First-principles data

With HISS, we obtain for H-decorated O vacancy near the interface of amorphous SiO2 on amorphous InGaZnO4 (z = 5.6 Å into amorphous SiO2, with z = 0 at interface 1) (remark: one site in one model; a metastable level in HSE06; the passivant doesn't stay bonded at the defect; its depth differs with its charge; the same calculation in HSE06 missed its lab check) an ε(+2/+1) − E_VBM, a-InGaZnO4 of 1.54 eV.

With TASK, we obtain for N_O with added H near the a-Al2O3/a-InGaZnO4 interface (z = 2.7 Å into amorphous InGaZnO4, with z = 0 at interface 2) (remark: one site in one model; a metastable level in HSE06; the glass itself may hold the carrier; the same calculation in HSE06 missed its lab check) an ε(+1/0) − E_VBM, a-InGaZnO4 of 0.22 eV.